- Sc2InSe (space group P6_3/mmc): r2SCAN meta-GGA a-axis lattice constant 3.689 Å, length of lattice vector c 15.29 Å, mass per unit volume 5.229 g/cc, average distance from each atom to its closest neighbor 2.772 Å, shortest interatomic distance 2.675 Å
- FeRhAl2 (space group P4/mmm): optB88-vdW net magnetic moment μ 0.07 μB per atom
- In4GaAl2As7 (space group R3m), neutral native In interstitial (In_i), relative to the pure elements, supercell of 42 atoms: BEEF-vdW (remark: doubtful: it includes the strain energy of another functional's geometry) defect formation energy 2.76 eV
- Fe6PdNi5 (space group Cmmm): HSE06 hybrid DFT net magnetic moment μ 1.83 μB per atom
- Mn2Pt5Zn (100) surface (space group Pbam), slab thickness = 10.9 Å: r2SCAN meta-GGA surface energy γ 2.12 J m-2
- Nb5Si3 (space group Fmmm), Y dopant on a Nb site (Y_Nb) (site 3 of 3), on 1 of 20 sublattice sites: HSE06 hybrid DFT (remark: doubtful: it includes the strain energy of another functional's geometry) energy of substitution 0.96 eV
- BaIn2Sb (space group P4mm), Ge dopant on an In site (Ge_In), on 1 of 16 sublattice sites: GGA-PBEsol energy of substitution 0.59 eV
- CaSnO3 (space group R-3, no. 148), rhenium-on-tin substitution, 1 in every 8 substituted: TASK total magnetization of the cell 3 μB, maximum site-projected spin moment 2.698 μB
- Sr2MgAu (space group P4/mmm), (110) surface, 8.1 Å film: DFT-LDA workfunction 2.84 eV
- Ir2MnTe6 (space group C2/m), (010) surface, 7.9 Å film: r2SCAN meta-GGA density of electronic states g(E) within roughly 0.2 eV on either side of the Fermi level 0.447 states/eV per atom, degree of spin polarisation around E_F 21.16 %, maximum site-projected spin moment 4.187 μB
- La5RuTe4 (001) surface (space group I4/m), slab thickness = 6.4 Å: r2SCAN meta-GGA surface energy γ 0.46 J m-2
- Sr3Ta2TiO9 (space group P-3m1), neutral Sr vacancy (V_Sr) (site 1 of 2), 45-atom supercell: r2SCAN+SOC density of electronic states g(E) within roughly 0.4 eV on either side of the Fermi level 0.211 states/eV per atom
- Fe3CoP4 (space group Pm), Pt dopant on a Co site (Pt_Co), on 1 of 4 sublattice sites: GGA-PBEsol density of electronic states g(E) within roughly 0.4 eV on either side of the Fermi level 0.540 states/eV per atom
- LaRhNiSnSb (100) surface (space group P4/nmm), slab thickness = 4.4 Å: r2SCAN meta-GGA surface energy γ 1.00 J m-2
- NpAl4 (space group Imma), In substituting for Al (11-fold site), 12.5% In: GGA-PBEsol (remark: not the ground state) a-axis lattice constant 4.452 Å, cell parameter along the b axis 6.088 Å, length of lattice vector c 13.99 Å, avg. dopant–NN distance (11 neighbors) 2.964 Å, volumetric strain based on volume per atom 4.082 %
- Mg2Cd2S3Se (space group P3m1), I dopant on a S site (I_S) (site 2 of 3), on 1 of 12 sublattice sites: HSE06 hybrid DFT calculated largest energy gap near the Fermi level 2.041 eV, calculated E_LUMO − E_HOMO 0.000 eV
- HfMoAs (10-10) surface (space group P-62m), slab thickness = 6.1 Å: r2SCAN meta-GGA surface energy γ 2.09 J m-2
- Zr3GeSi (space group C2/m), neutral Zr vacancy (next to 2 Ge and 2 Si), 30-atom cell: GGA-PBEsol density of electronic states g(E) within roughly 0.4 eV on either side of the Fermi level 0.675 states/eV per atom
- Zr10Si7 (space group P-31m), neutral Zr vacancy (V_Zr) (site 1 of 3), 34-atom supercell: HSE06 hybrid DFT density of electronic states g(E) within roughly 0.4 eV on either side of the Fermi level 0.443 states/eV per atom
- VW8Mo4 (10-11) surface (space group R-3m), slab thickness = 7.6 Å: GAM (remark: doubtful: it includes the strain energy of another functional's geometry) surface energy γ 4.50 J m-2
- Bi2O2ClBr, atomically thin sheet, at an in-plane biaxial strain of -2%: WC (remark: doubtful) ionization energy 7.14 eV
- SiGe3C4 (space group Amm2): N12 K_0 187 GPa
- ordered RbCl0.8I0.2 (110) surface (space group I4/mmm), slab thickness = 10.1 Å: r2SCAN meta-GGA surface energy γ 0.10 J m-2
- PdCu4Sb (space group F-43m), Li dopant on a Cu site (Li_Cu), on 1 of 16 sublattice sites: r2SCAN meta-GGA density of electronic states g(E) within roughly 0.4 eV on either side of the Fermi level 0.398 states/eV per atom